Computed values

Within r2SCAN, Nb21S8 (I4/m) is found to have an average volume per atom of 16.5 Å3/atom.
Within r²SCAN+rVV10, Ba3BiP (P21/c) is found to have a compression modulus of 25 GPa.
Within r2SCAN, a neutral vacancy on the Mg sublattice (V_Mg) in tetragonal ZnMg₃Te₄ (I4̄2m, no. 121) is found to have a net magnetic moment of the vacancy supercell relative to the pristine supercell of 0.00 μB.
Within r2SCAN, Pd2InSe3 (P-3m1) is found to have a total magnetic moment per atom of 0.00 μB/atom.
A Sr dopant on a Zr site (Sr_Zr) in tetragonal TiZr₃O₈ (I4̄2m, no. 121) was studied in the study of a defect (r²SCAN, against HSE06's band edges, with one trapped carrier's self-interaction removed), where its ΔHf of the defect at EF = E_VBM + Eg/2 in its most favorable growth limit equals 1.04 eV.
Pt2MnAl (I4/mmm) was studied in r2SCAN, where its formation energy from the elements equals -0.88 eV/atom.
Within r2SCAN, monoclinic NbTa₃Gd₁₂O₂₈ (C2/m, no. 12) is found to have a formation energy from the elements of -3.60 eV/atom.
rhombohedral Zr₄AsTe₅ (R3̄m, no. 166) was studied in r2SCAN, where its average volume per atom equals 28.3 Å3/atom.
Within HSE06, monoclinic Ca₂Ge₃O₈ (C2/m, no. 12) is found to have an average volume per atom of 11.6 Å3/atom.
Within r2SCAN, the (101̄3) hcp Hf surface is found to have a γ_surf of 2.09 J m⁻².
Within G₀W₀@r²SCAN (with r²SCAN's spin-orbit coupling added), tetragonal BaGe₂P₂ (P4₂mc, no. 105) is found to have a minimum vertical band gap from one-shot GW with spin-orbit coupling of 1.42 eV and a smallest vertical gap minus band gap by single-shot GW including spin-orbit effects of 0.10 eV.
the (122̄) triclinic Au₄Pd₇Dy surface (P1̄, no. 2) was studied in RPBE, where its γ_surf equals 0.86 J m⁻².
trigonal Sb₂Se (P3̄m1, no. 164) (metal: Li, role: anode) was studied in r²SCAN+D4, where its average voltage vs. Li down to 0.05 V equals 1.21 V, its gravimetric Li capacity (0.05 V lower cut-off) equals 665 mAh/g and its ΔV/V (Li half-cell, discharged to 0.05 V) equals 140 %.
Within HSE06, ScSbO4 (Cmmm) is found to have an average volume per atom of 11.8 Å3/atom.
Within r2SCAN, orthorhombic SnCu₂Tl₂Te₄ (Fmm2, no. 42) is found to have a calculated band gap Eg of 0.28 eV.
Within HSEsol, orthorhombic ZrY₂O₅ (Pnma, no. 62) is found to have an average volume per atom of 11.4 Å3/atom.
orthorhombic BeK₂Se₂ (Ibam, no. 72) was studied in r²SCAN+rVV10, where its formation energy from the elements equals -1.24 eV/atom.
Within r2SCAN, cubic Ga₈MnV (Pm3̄m, no. 221) is found to have a total magnetic moment per atom of 0.00 μB/atom.
the (101̄3) hexagonal AuScGe surface (P6₃mc, no. 186) was studied in r2SCAN, where its γ_surf equals 1.30 J m⁻².
Within the study of a defect (r²SCAN, against HSE06's band edges), a Zn-for-B substitution in Ag1 B1 Se2 (I$\bar{4}$2d) is found to have a ΔHf of the defect at EF = E_VBM + Eg/2 in its most favorable growth limit of -0.42 eV.
Within r2SCAN, Ba16Zr3Ti12MoO48 (Cm) is found to have a total magnetic moment per atom of 0.00 μB/atom.
trigonal NbHfTe₄ (P3̄m1, no. 164) was studied in r²SCAN+rVV10, where its compression modulus equals 30 GPa.
The (010) surface of Nb15MoB16 (Cmm2) was studied in r2SCAN, where its γ_surf equals 3.33 J m⁻².
Within r2SCAN, YSc3O6 (P21/m) is found to have a total magnetic moment per atom of 0.00 μB/atom.